{"formula": "TiZrHf2N", "sg": "#123", "xc": "r2SCAN meta-GGA", "ε2^inter(0.5 eV)": 57, "ε2^inter(0.75 eV)": 42, "ε2^inter(1 eV)": 30, "ε2^inter(1.25 eV)": 23, "ε2^inter(1.5 eV)": 21, "ε2^inter(2 eV)": 21}
{"formula": "(2,2'-bipyridine)tetrachloroplatinum(IV)", "sg": "#2", "xc": "r²SCAN+rVV10", "per-atom electron population of the occupied N(2p) states": 3.4, "centre of gravity of the occupied N 2p states with respect to the top of the valence band [eV]": -6.15, "per-atom electron population of the occupied H(1s) states": 0.7, "centre of gravity of the occupied H 1s states with respect to the top of the valence band [eV]": -6.67, "per-atom electron population of the occupied Pt(5d) states": 8.5, "centre of gravity of the occupied Pt 5d states with respect to the top of the valence band [eV]": -1.77}
{"formula": "Sn3InPt4Ba2", "sg": "#115", "xc": "r2SCAN meta-GGA", "width of the hyperbolic region [eV]": 0.00, "average imaginary part of the interband relative permittivity (800–2500 nm)": 36}
{"formula": "YSc4In5", "sg": "P4/mmm", "xc": "r2SCAN meta-GGA", "C11 [GPa]": 83.7, "C12 [GPa]": 61.4, "C13 [GPa]": 59.8, "C33 [GPa]": 97.4, "C44 [GPa]": 59.0, "C66 [GPa]": 49.3}
{"formula": "Ag3Co(CN)6", "sg": "P-31m", "xc": "r2SCAN meta-GGA", "Vzz(C) [×10²¹ V/m²]": -5.37, "C quadrupolar asymmetry parameter ηQ": 0.02, "Vzz(N) [×10²¹ V/m²]": -4.21, "N quadrupolar asymmetry parameter ηQ": 0.03, "unsigned quadrupole coupling constant (QCC) of N [MHz]": 2.08, "highest N NQR frequency [MHz]": 1.58}
{"formula": "EuLa3O4Cl4", "sg": "#25", "xc": "r2SCAN meta-GGA", "europium site moment [μB]": 5.98}
{"formula": "RuCo4Sc", "sg": "#216", "xc": "r2SCAN meta-GGA", "scandium site moment [μB]": -0.32, "cobalt site moment [μB]": 1.92, "ruthenium site moment [μB]": 1.48}
{"formula": "HfYCa2Sb4", "sg": "#10", "xc": "r²SCAN+rVV10", "ε2^inter(0.5 eV)": 16, "ε2^inter(0.75 eV)": 16, "ε2^inter(1 eV)": 14, "ε2^inter(1.25 eV)": 16, "ε2^inter(1.5 eV)": 13, "ε2^inter(2 eV)": 10}
{"formula": "NaPaAs2O8", "sg": "#119", "xc": "r²SCAN + SOC", "VB spin splitting [meV]": 0.00, "CB spin splitting [meV]": 33}
{"formula": "Na3Ce2MnS6", "sg": "C2/m", "xc": "r2SCAN meta-GGA", "first-neighbor distance r(Mn–S) [angstrom]": 2.68, "first-neighbor distance r(Ce–S) [angstrom]": 2.77, "first-neighbor distance r(Na–S) [angstrom]": 2.88}
{"formula": "Mg4Ba3", "sg": "#139", "xc": "r2SCAN meta-GGA", "volume [Å3/atom]": 39.3}
{"formula": "AlPoI", "sg": "#14", "xc": "r²SCAN+rVV10", "avg. Bader vol. (Al) [Å³]": 9.7, "avg. Bader vol. (Po) [Å³]": 50.2, "avg. Bader vol. (I) [Å³]": 52.0}